Simulation summary

We ran r²SCAN on CaPd2SiAs (I4mm) and found that its interband ε2 (0.5 eV) is 32, its interband ε2 (0.75 eV) is 21, its interband ε2 (1 eV) is 19, its interband ε2 (1.25 eV) is 19, its interband ε2 (1.5 eV) is 17 and its interband ε2 (2 eV) is 13. We ran r2SCAN+U on monoclinic NaGeWO5 (C2/c) and found that its electrons per atom (filled shells, Ge 4s) is 0.5, its band centre from the valence band top (filled shells, Ge 4s) is -9.26 eV, its electrons per atom (filled shells, Ge 4p) is 0.9, its band centre from the valence band top (filled shells, Ge 4p) is -6.18 eV, its electrons per atom (filled shells, W 5d) is 3.2 and its band centre from the valence band top (filled shells, W 5d) is -5.28 eV.